First-principles data

At the DFT-PBEsol level, TaCrN2 in P4/mmm (+4.5% biaxial strain in the (001) plane) shows a strain normal to the (001) plane of -1.491 %.

According to DFT-PBE, SrPbNb₂O₆ in P4/mmm, tetragonal ((001)-plane biaxial strain: +2%) has a strain normal to the (001) plane of -1.274 %.

According to DFT-PBEsol, SmMn₂Si₂ in I4/mmm, tetragonal ((001)-plane biaxial strain: -2%) has a strain normal to the (001) plane of 1.893 %.

According to DFT-PBEsol, Zr₂Al in I4/mcm, tetragonal ((001)-plane biaxial strain: +0.8%) has a strain normal to the (001) plane of -1.057 %.

At the DFT-PBE level, SrZrPd₄Ga₄ in P4mm, tetragonal ((001)-plane biaxial strain: -3%) shows a strain normal to the (001) plane of 4.142 %.

At the DFT-r2SCAN level, rutile NiF2 in P42/mnm (+0.8% biaxial strain in the (001) plane) shows a strain normal to the (001) plane of -0.705 %.

According to DFT-PBEsol, rutile TiO2 in P42/mnm (-1% biaxial strain in the (001) plane) has a strain normal to the (001) plane of 0.693 %.

At the DFT-PBEsol level, ThCr2Si2-type SrPd₂Sb₂ ((001)-plane biaxial strain: -0.75%) shows a strain normal to the (001) plane of 0.818 %.

At the DFT-PBEsol level, chalcopyrite CuGaSe2 in I-42d (-0.8% biaxial strain in the (001) plane) shows a strain normal to the (001) plane of 0.966 %.

At the DFT-PBE level, TaGeSi in I4mm, tetragonal ((001)-plane biaxial strain: -0.75%) shows a strain normal to the (001) plane of 0.355 %.

According to DFT-PBE, Ru₂PtNi in P4mm, tetragonal ((001)-plane biaxial strain: -2.4%) has a strain normal to the (001) plane of 2.463 %.

According to DFT-r2SCAN, InBP₂ in P-4m2, tetragonal ((001)-plane biaxial strain: +4.5%) has a strain normal to the (001) plane of -3.007 %.

At the DFT-r2SCAN level, CdZnSe2 in P-4m2 (+3% biaxial strain in the (001) plane) shows a strain normal to the (001) plane of -3.941 %.

According to DFT-PBE, Hf₂Au in I4/mmm, tetragonal ((001)-plane biaxial strain: +1.5%) has a strain normal to the (001) plane of -1.911 %.

According to PBE+D3(BJ), LiInO2 in P4/nmm (+1.5% biaxial strain in the (001) plane) has a strain normal to the (001) plane of -0.977 %.

According to DFT-r2SCAN, TaWRu₃Co₃ in P4mm, tetragonal ((001)-plane biaxial strain: -1.5%) has a strain normal to the (001) plane of 1.589 %.

At the DFT-PBEsol level, TiMoIr3Co3 in P-4m2 (-1% biaxial strain in the (001) plane) shows a strain normal to the (001) plane of 0.899 %.

According to DFT-r2SCAN, Ca2LaCP in P4mm (+0.75% biaxial strain in the (001) plane) has a strain normal to the (001) plane of -0.825 %.

According to DFT-PBEsol, WMoO6 in P4/n (-1.2% biaxial strain in the (001) plane) has a strain normal to the (001) plane of 0.491 %.

According to DFT-r2SCAN, IrRhAl₂ in P4/mmm, tetragonal ((001)-plane biaxial strain: +2%) has a strain normal to the (001) plane of -1.487 %.

According to DFT-PBEsol, Cs2PbSnI6 in P4/m (-1.2% biaxial strain in the (001) plane) has a strain normal to the (001) plane of 0.573 %.

According to PBE+D3(BJ), CdSn₃Cu₂O₆ in P4mm, tetragonal ((001)-plane biaxial strain: -1.5%) has a strain normal to the (001) plane of 2.033 %.

At the DFT-PBE level, Ba3Zr2S7 in I4/mmm (-1.6% biaxial strain in the (001) plane) shows a strain normal to the (001) plane of 0.961 %.

At the DFT (LDA) level, Sr2TiSnO6 in P4mm (+1.5% biaxial strain in the (001) plane) shows a strain normal to the (001) plane of -1.058 %.

According to DFT-PBEsol, MoAg in P4/mmm, tetragonal ((001)-plane biaxial strain: -1.2%) has a strain normal to the (001) plane of 1.208 %.

According to DFT-PBE, NiCuAl₂ in P4/mmm, tetragonal ((001)-plane biaxial strain: +2%) has a strain normal to the (001) plane of -2.625 %.

At the DFT-PBEsol level, Fe₂Pt₃Ni₃ in P-4m2, tetragonal ((001)-plane biaxial strain: -3%) shows a strain normal to the (001) plane of 3.365 %.

At the DFT-PBEsol level, InScN₂ in P-4m2, tetragonal ((001)-plane biaxial strain: +1%) shows a strain normal to the (001) plane of -1.512 %.

At the DFT-PBEsol level, Ba₂RuTaO₆ in P4/mmm, tetragonal ((001)-plane biaxial strain: +1.2%) shows a strain normal to the (001) plane of -0.574 %.

At the DFT-PBEsol level, MnFePd₃Ni₃ in P-4m2, tetragonal ((001)-plane biaxial strain: +2%) shows a strain normal to the (001) plane of -2.339 %.

At the DFT-PBEsol level, PdNiGe in P4/nmm (+1.5% biaxial strain in the (001) plane) shows a strain normal to the (001) plane of -1.303 %.

According to DFT-PBE, SnGeSi₁₄ in P-42m, tetragonal ((001)-plane biaxial strain: +0.8%) has a strain normal to the (001) plane of -0.597 %.